{"compound": "Ca-Hf codoped zincblende Al0.67Sc0.33N with 4.17% and 4.17% of the cations replaced, respectively", "system": "zero external stress, random alloy modelled by one Al28Sc16Hf2Ca2N48 SQS", "method": "r²SCAN+rVV10", "CN_eff(Al)": 4.0, "d_mean(Al), bond length [angstrom]": 1.918, "CN_eff(Sc)": 4.0, "d_mean(Sc), bond length [angstrom]": 2.076, "CN_eff(Ca)": 4.0, "d_mean(Ca), bond length [angstrom]": 2.259}
{"compound": "reaction of HF with Ti(OH)3–OTi(OH)3 (model compound for TiO2) that cleaves the Ti–O linkage in aqueous solution", "system": "3 additional explicit water molecules, 1 M etchant, pathway in which the metal first binds the incoming group", "method": "r²SCAN-D4/SMD//B3LYP-D4", "remark": "this method missed its lab check; the change with temperature is unreliable; the metal has fewer neighbors than in many solids, so may react far more easily than its film; the metal may hold too few waters; ωB97M-V's barriers on metals are below measured ones; forms with a further bridge, which can be much lower, were left out", "log10 of the pseudo-first-order Eyring rate constant per bond in s⁻¹ at 80 °C and 1 mol/L etchant": 4.7}
{"compound": "amorphous Ga-Zn oxide (Ga:Zn = 1:2)", "system": "O atom (bonded to 1 Ga and 3 Zn at 1.94 to 2.06 Å), defect-free, quenched sample 3", "method": "r2SCAN meta-GGA", "remark": "such values missed their lab check; a learned potential made the glass", "electric quadrupole coupling constant C_Q of the O-17 nucleus [MHz]": -2.64, "asymmetry parameter of the nuclear quadrupole interaction": 0.70}
{"compound": "ordered In0.25Al0.75P", "space_group": "P-43m, cubic", "system": "substitutional rhenium impurity at the indium site (Re_In), ordered phase of the alloy", "method": "r²SCAN with HSE06 band edges", "highest stable defect charge state [e]": 2, "lowest charge state that is stable [e]": -1}